Simulation summary

## Np-Ni-Hg compound NpNi4Hg (F-43m)
r2SCAN results
absorption of a small sphere in water (400 to 700 nm): 14 μm²/μm³
absorption of a small sphere in water (700 to 1350 nm): 3.7 μm²/μm³

## molybdenum aluminum germanide Mo3Al4Ge2 (C2)
r2SCAN results
absorption of a small sphere in water (400 to 700 nm): 8.9 μm²/μm³
absorption of a small sphere in water (700 to 1350 nm): 4.9 μm²/μm³